Calculated properties

Crystal; Symmetry; Case; Theory; Work function [eV]
ZrFe6Ge6; P6/mmm; (0001) surface, ending in Ge over 3 Fe; DFT-r2SCAN; 5.21
half-Heusler TbNiSb; F-43m; (111) face, Tb termination above Ni; DFT-r2SCAN; 3.00
brezinaite (Cr3S4); C2/m; (001) face, half a plane of Cr termination above S; DFT-r2SCAN; 4.66
Hf4 N5 Sc1; R-3m; (10-11) face, N termination above Hf, Hf, N and Sc; DFT-r2SCAN; 3.79
In1 Rh1 Tb1; P-62m; (0001) face, Rh2In3 termination above Tb3Rh; DFT-r2SCAN; 4.12
Cu3Si; I4/mmm; (114) surface, ending in Cu3Si over Cu3Si; DFT-r2SCAN; 4.88
stannite-type Cu2FeSnSe4; -; (110) face, FeSnSe2 termination above Se; DFT-r2SCAN; 5.32
RhAu2Zn3; P4/mmm; (100) surface, ending in 3 Zn over RhAu2; DFT-r2SCAN; 3.52
Au1 Fe2 Pd3; P4/mmm; (100) face, half a plane of Pd termination above Fe2Au; DFT-r2SCAN; 4.34
Bi1 In6; R-3; (10-10) face, In termination above In and In; DFT-r2SCAN; 3.94
B4 Os4 Sm1; P42/n; (110) face, half a plane of Sm termination above B; DFT-r2SCAN; 3.38
Ti2Fe2RhIrAl2; P-4m2; (100) surface, ending in TiFeRhAl over TiFeIrAl; DFT-r2SCAN; 4.48
Mg2NbRh3; P-3m1; (0001) surface, ending in Rh over Mg; DFT-r2SCAN; 4.32
Ge1 P3 S4 Y8; R-3m; (01-12) face, Y4P2S2 termination above Y4GePS2; DFT-r2SCAN; 2.68
Co1 Ir1 P1; F-43m; (100) face, half a plane of P termination above CoIr; DFT-r2SCAN; 5.07
O16 Ru7 Ti1; Immm; (100) face, 4 O termination above TiRu7O8; DFT-r2SCAN; 5.77
Ge3Se4; C2/m; (001) surface, ending in half a plane of Se over Ge; DFT-r2SCAN; 5.19
Ti2V2Ru; I4/mmm; (001) surface, ending in Ti over Ru; DFT-r2SCAN; 3.72
In2 O1 Sc6; Fm-3m; (110) face, 4 Sc termination above Sc2In2O; DFT-r2SCAN; 3.06
Gd3ScO; Pm-3m; (111) surface, ending in half a plane of O over Gd3Sc; DFT-r2SCAN; 3.51
Al1 Ca1 Pt1; Pnma; (001) face, Ca termination above Pt; DFT-r2SCAN; 2.79
As3 La6 P1 S2; C2/m; (001) face, As termination above La and S; r2SCAN+rVV10; 4.19
Co5 Pt7; Cm; (311) face, Co5 Pt7 termination above Co5 Pt7; DFT-r2SCAN; 5.21
In3 Sr4 Zn1; P4/mmm; (001) face, Sr termination above In; DFT-r2SCAN; 2.64
Y4PdPt3; Pm; (012) surface, ending in 2 Pt over 2 Y; DFT-r2SCAN; 3.40
C2 Nd1 Ni1; Amm2; (011) face, Nd termination above C; DFT-r2SCAN; 2.77
Cu5 Zr1; F-43m; (110) face, 2 Cu termination above ZrCu3; DFT-r2SCAN; 4.49
C14 ZrAl2; P63/mmc; (10-11) face, half a plane of Zr termination above 2 Al; DFT-r2SCAN; 3.99
Rh5 Sc1 Y4; P4/mmm; (100) face, Rh (out of 5 Rh) termination above Y4Sc; DFT-r2SCAN; 3.48
Ti5Ga2C3; R-3m; (10-11) surface, ending in Ti over C, Ga, Ti and Ti; DFT-r2SCAN; 3.28
Al3 Pt5; Pbam; (100) face, Pt termination above Al; DFT-r2SCAN; 4.76
Cr1 Ge1 V2; P42/mmc; (101) face, VCr termination above 2 Ge; DFT-r2SCAN; 3.65